Calculated properties

Calculations on Al2CuNi (P2/m) (+1% equibiaxial strain in (001)) with EAM (force field) (remark: doubtful: it relaxed to a cell whose proportions differ from the given one's by over 8%) yield a total energy per atom referenced to zero strain of 1.442 meV per atom and an average in-plane stress (tensile positive) of 1.616 GPa. With DFT (PBE), we obtain for Zn3Cd2S4Se (R3m) (-3.6% equibiaxial strain in (0001)) a CBM effective mass of 0.11 m_0.